Computed values

## indium(I) tetrafluoroborate (InBF4) (Pnma, No. 62)
r²SCAN results
highest mode slope: 1.4 cm-1/GPa
highest mode Gruneisen parameter: 0.02
bulk modulus: 18 GPa

## Zr4Zn2O (C2/m, No. 12)
r²SCAN results
highest mode slope: 6.4 cm-1/GPa
highest mode Gruneisen parameter: 1.89
least Gruneisen parameter of modes from 50 cm-1: 1.0
bulk modulus: 131 GPa